Calculations on the (100) surface of Ta7Nb [I4/mmm] (11.6 Å film) with DFT (LDA) yield an electronic DOS in a window of about ±0.2 eV centered on the Fermi energy of 1.390 states/eV per atom.